DFT results

## Al(CH₃)₂Cl* → Al(CH₃)Cl* + CH₃* on Al-terminated θ-CuAl₂(001) with 6.8 preadsorbed I atoms per nm², 1.46 nm² cell
rev-vdW-DF2 results
remark: the saddle has no imaginary mode on a rigid slab; the surface itself rearranges; the layer rearranges into a higher form than its reference, and a lower one may exist
Al–C distance in the transition state, breaking bond: 2.75 Å
net Bader charge of the adsorbate at the transition state: -0.16 e
change in forward activation energy on including zero-point energy: 0.01 eV

## surface reaction AlH(CH₃)₂Cl* + Cu* → AlH(CH₃)Cl* + Cu(CH₃)* on η2-CuAl(001) (setting b < c < a) with a mixed Al/Cu surface termination
rev-vdW-DF2 results
remark: the saddle is only one stage's, and another may be higher; DFT didn't follow the whole path
Al–C distance in the transition state, breaking bond: 2.87 Å
C–Cu distance in the transition state, forming bond: 2.00 Å
absolute value of the transition-state imaginary frequency, frozen slab: 102 1/cm
net Bader charge of the adsorbate at the transition state: -1.40 e
change in forward activation energy on including zero-point energy: -0.01 eV

## reaction Al(EtCp)(CH3)* → Al(CH3)* + (EtCp)* on Al-terminated Ni2Al3(10-11)
rev-vdW-DF2 results
Al–C distance in the transition state, breaking bond: 2.99 Å
absolute value of the transition-state imaginary frequency, frozen slab: 21 1/cm
change in forward activation energy on including zero-point energy: 0.01 eV

## reaction Al(C2H5)* → Al* + C2H5* on Al-terminated Al3Ti(110) precovered with 10.7 C per nm², 1.4 nm² cell
rev-vdW-DF2 results
remark: the layer has a lower arrangement that the search missed; the surface itself rearranges; may include a further rebuilding of the surface
Al–C distance in the transition state, breaking bond: 2.23 Å
absolute value of the transition-state imaginary frequency, frozen slab: 105 1/cm
change in forward activation energy on including zero-point energy: -0.04 eV